Calculated properties

Formula & Symmetry & Case & Theory & Computed Kane parameter E$_{p}$ for the transition across the lowest direct bandgap [eV] \\
\hline
GeSe$_{2}$ & P4$_{2}$/nmc, No. 137 & gap: HSE06, wavelength: 589, thickness: 500 & DFT-r2SCAN & 1.96 \\